When triclinic NiV₂O₆ is calculated with r²SCAN, the net magnetic moment is 0.22 μB/atom.